According to GGA-PBE, the CsCl-type cesium hydride(110) surface (10.9 Å film) has a slab thickness d between the centres of the outermost atoms of 8.124 Å and a smallest interatomic separation of 3.182 Å. At the GGA-PBEsol level, N_O (next to 1 Ga and 3 Zn) in IGZO (InGaZnO4) in R3m (1 in 16) shows a total magnetization of the cell of 1 μB and a largest atomic spin magnetic moment of 0.197 μB. At the r2SCAN+D3(BJ) level, a sheet of Hf3ZrSe8 in C2/m (1 layer) shows an electron affinity of 5.00 eV. According to GGA-PBE, Al4 Ga1 In1 O12 Sc2 in P-1 has an average electron effective mass of 0.37 m0.